DFT results

## Al2Ga2Rh3 (space group R-3m)
PET-OMat-S (machine-learned potential) results
lowest optical phonon at the zone centre (negative if imaginary): 95.39 cm⁻¹